- Ba2Zn2Al (space group C2/m): r²SCAN lattice constant a 11.51 Å, lattice constant b 5.037 Å, lattice constant c 11.64 Å, density 4.815 g/cm³, mean distance to the nearest neighbour 2.928 Å, β of the conventional cell 117.9 °
- Ca3SnF2 (space group Cmcm), silver incorporated on the calcium sublattice (4-fold site), on 1 of 12 sublattice sites: r²SCAN lattice constant a 9.004 Å, lattice constant b 12.08 Å, lattice constant c 5.189 Å, mean distance from the doped site to its 4 nearest neighbours 2.919 Å, change in volume per atom 2.899 %
- SrPd4Si (space group Pmma): r²SCAN lattice constant a 7.870 Å, lattice constant b 3.840 Å, lattice constant c 7.152 Å
- Cu2As2ClF9 (space group P1), middle pair: r2SCAN+D3(BJ) (remark: not the ground state) lattice constant a 7.015 Å, lattice constant b 8.386 Å, lattice constant c 8.389 Å, shortest distance between the two Cl atoms 3.314 Å
- Sr3PtSn3 (space group P-1), La substituting for Sr (15-fold site), 1 in 12: r²SCAN lattice constant a 4.836 Å, lattice constant b 6.361 Å, lattice constant c 15.06 Å, mean distance from the doped site to its 15 nearest neighbours 3.621 Å, change in volume per atom -0.523 %
- Mn3Co3Ni4 (space group P4mm), gold incorporated on the nickel sublattice (site 4 of 4), 12.5% Au doping: PBEsol lattice constant a 2.462 Å, lattice constant c 17.87 Å, mean distance from the doped site to its 12 nearest neighbours 2.572 Å, change in volume per atom 3.915 %
- Hf5Sn3 (space group P63/mcm), zirconium incorporated on the hafnium sublattice (8-fold site), on 1 of 20 sublattice sites: r²SCAN lattice constant a 8.408 Å, lattice constant c 5.717 Å, mean distance from the doped site to its 8 nearest neighbours 2.939 Å, change in volume per atom 0.216 %
- La2Y2Lu2O9 (space group P-3m1), Hf substituting for Y, 1 in 6: HSE06 lattice constant a 3.716 Å, lattice constant c 17.75 Å, mean distance from the doped site to its 7 nearest neighbours 2.185 Å, change in volume per atom -0.235 %
- LaCoH6 (space group R-3m), zirconium incorporated on the lanthanum sublattice, on 1 of 4 sublattice sites: PBEsol lattice constant a 4.378 Å, lattice constant c 10.86 Å, mean distance from the doped site to its 12 nearest neighbours 2.272 Å, change in volume per atom -6.431 %
- KBPO4F (space group Cc): HSE06 lattice constant a 4.341 Å, lattice constant b 7.926 Å, lattice constant c 12.33 Å
- CsCl-type YRh: PBEsol lattice constant a 3.383 Å, density 8.225 g/cm³, mean distance to the nearest neighbour 2.930 Å, mean distance from Y to its 8 nearest neighbours 2.930 Å; vs observed: a = 3.407 Å (B2 (CsCl type), superlattice lines not detected)
- Mo4Se3Te5 (space group Pm): r2SCAN+rVV10 lattice constant a 5.980 Å, lattice constant b 3.453 Å, lattice constant c 13.85 Å, β of the conventional cell 90.04 °